Calculated properties

crystal & symmetry & case & theory & remark & result \\
\hline
LaInO$_3$ & P6$_3$/mmc & holes & r2SCAN with spin–orbit coupling & - & Seebeck coefficient α for a doping density of 1e+18/cm³ at 900 K 904 uV/K; Seebeck coefficient α for a doping density of 1e+19/cm³ at 900 K 706 uV/K; Seebeck coefficient α for a doping density of 1e+20/cm³ at 900 K 507 uV/K; Seebeck coefficient α for a doping density of 1e+21/cm³ at 900 K 308 uV/K \\
ordered CaSe$_{0.75}$S$_{0.25}$ & P4/mmm & holes & r2SCAN with spin–orbit coupling & - & Seebeck coefficient α for a doping density of 1e+18/cm³ at 900 K 638 uV/K; Seebeck coefficient α for a doping density of 1e+19/cm³ at 900 K 440 uV/K; Seebeck coefficient α for a doping density of 1e+20/cm³ at 900 K 248 uV/K; Seebeck coefficient α for a doping density of 1e+21/cm³ at 900 K 99 uV/K \\
Bi$_2$O$_2$S & P$\bar{3}$m1 & conduction electrons & HSE06 with spin–orbit coupling & - & Seebeck coefficient α for a doping density of 1e+18/cm³ at 900 K -712 uV/K; Seebeck coefficient α for a doping density of 1e+19/cm³ at 900 K -515 uV/K; Seebeck coefficient α for a doping density of 1e+20/cm³ at 900 K -327 uV/K; Seebeck coefficient α for a doping density of 1e+21/cm³ at 900 K -160 uV/K \\
AsSeI & P2$_1$/c & conduction electrons & HSE06 with spin–orbit coupling & - & Seebeck coefficient α for a doping density of 1e+18/cm³ at 900 K -671 uV/K; Seebeck coefficient α for a doping density of 1e+19/cm³ at 900 K -473 uV/K; Seebeck coefficient α for a doping density of 1e+20/cm³ at 900 K -280 uV/K; Seebeck coefficient α for a doping density of 1e+21/cm³ at 900 K -112 uV/K \\
Ca$_3$MoO$_6$ & R$\bar{3}$ & conduction electrons & r2SCAN with spin–orbit coupling & - & Seebeck coefficient α for a doping density of 1e+18/cm³ at 900 K -803 uV/K; Seebeck coefficient α for a doping density of 1e+19/cm³ at 900 K -604 uV/K; Seebeck coefficient α for a doping density of 1e+20/cm³ at 900 K -406 uV/K; Seebeck coefficient α for a doping density of 1e+21/cm³ at 900 K -209 uV/K \\
BiScTe$_3$ & R3m & holes & HSE06 with spin–orbit coupling & - & Seebeck coefficient α for a doping density of 1e+18/cm³ at 900 K 23 uV/K; Seebeck coefficient α for a doping density of 1e+19/cm³ at 900 K 62 uV/K; Seebeck coefficient α for a doping density of 1e+20/cm³ at 900 K 157 uV/K \\
Rb3SiF7 & P4/mbm & holes & r2SCAN with spin–orbit coupling & The holes are so heavy that they may hop rather than move in bands, which the calculation assumes & Seebeck coefficient α for a doping density of 1e+18/cm³ at 900 K 876 uV/K; Seebeck coefficient α for a doping density of 1e+19/cm³ at 900 K 678 uV/K; Seebeck coefficient α for a doping density of 1e+20/cm³ at 900 K 479 uV/K; Seebeck coefficient α for a doping density of 1e+21/cm³ at 900 K 278 uV/K \\
TbCl₂F & C2/c & holes & r2SCAN with spin–orbit coupling & - & Seebeck coefficient α for a doping density of 1e+18/cm³ at 900 K 821 uV/K; Seebeck coefficient α for a doping density of 1e+19/cm³ at 900 K 623 uV/K; Seebeck coefficient α for a doping density of 1e+20/cm³ at 900 K 424 uV/K; Seebeck coefficient α for a doping density of 1e+21/cm³ at 900 K 228 uV/K \\
SrBr$_2$ & Pnma & conduction electrons & HSE06 with spin–orbit coupling & - & Seebeck coefficient α for a doping density of 1e+18/cm³ at 900 K -502 uV/K; Seebeck coefficient α for a doping density of 1e+19/cm³ at 900 K -306 uV/K; Seebeck coefficient α for a doping density of 1e+20/cm³ at 900 K -133 uV/K \\
Ag$_6$MgF$_8$ & R$\bar{3}$ & holes & HSE06 with spin–orbit coupling & The holes are so heavy that they may hop rather than move in bands, which the calculation assumes & Seebeck coefficient α for a doping density of 1e+18/cm³ at 900 K 919 uV/K; Seebeck coefficient α for a doping density of 1e+19/cm³ at 900 K 720 uV/K; Seebeck coefficient α for a doping density of 1e+20/cm³ at 900 K 522 uV/K; Seebeck coefficient α for a doping density of 1e+21/cm³ at 900 K 323 uV/K \\
KTl & P6$_3$/mmc & conduction electrons & r2SCAN with spin–orbit coupling & The undoped crystal's own electrons and holes change the coefficient by 10 μV/K or more up to 10¹⁹ per cm³ at 300 K, up to 10²⁰ at 600 K and up to 10²⁰ at 900 K, and the second set's often at heavier doping and lower temperature too. Those values, of which some even have their sign reversed, hang on the overlap, and on giving electrons and holes the same relaxation time. r2SCAN can close a real gap. HSE06 gives these bands no gap & Seebeck coefficient α for a doping density of 1e+18/cm³ at 900 K -2 uV/K; Seebeck coefficient α for a doping density of 1e+19/cm³ at 900 K -7 uV/K; Seebeck coefficient α for a doping density of 1e+20/cm³ at 900 K -56 uV/K; Seebeck coefficient α for a doping density of 1e+21/cm³ at 900 K -131 uV/K \\
LaCuOS & P4/nmm & conduction electrons & HSE06 with spin–orbit coupling & - & Seebeck coefficient α for a doping density of 1e+18/cm³ at 900 K -613 uV/K; Seebeck coefficient α for a doping density of 1e+19/cm³ at 900 K -415 uV/K; Seebeck coefficient α for a doping density of 1e+20/cm³ at 900 K -226 uV/K; Seebeck coefficient α for a doping density of 1e+21/cm³ at 900 K -115 uV/K \\